{"compound": "Pb2NaTlI6", "space_group": "P4/mmm", "method": "DFT (PBEsol)", "computed band gap [eV]": 1.3}
{"compound": "Ni12Pr2As7", "space_group": "P-6", "method": "DFT (PBE)", "formation energy [eV/atom]": -0.5}
{"compound": "TiNbPb2O6", "space_group": "P4/mmm", "method": "HSEsol", "largest spin moment on one atom [μB]": 0.229}
{"compound": "MoTe2", "system": "ultrathin sheet, +1.6% in-plane uniaxial strain perpendicular to the shortest lattice vector, other dimensions fixed", "method": "DFT (PBEsol)", "electron affinity [eV]": 3.8}
{"compound": "Sn2FeNbO6", "space_group": "P4/mmm", "method": "DFT (PBE)", "remark": "doubtful: it includes the strain energy of another functional's geometry", "formation energy [eV/atom]": -1.6}
{"compound": "ordered Ge0.875Si0.125", "space_group": "Pmm2", "system": "+1.5% (100) biaxial strain", "method": "DFT (PBE)", "energy relative to the unstrained cell [meV/atom]": 4.645, "mean in-plane stress, positive in tension [GPa]": 2.039}
{"compound": "HfZrGe2O8", "space_group": "I-4", "method": "DFT (PBEsol)", "mean electron effective mass [m_e]": 0.83}
{"compound": "Ag12Eu2As7", "space_group": "P-6", "method": "PBE+U", "net magnetic moment [μB/atom]": 0.7}